AuPdNiGa (space group Pmmm, #47) | r²SCAN | energy of formation: -0.29 eV/atom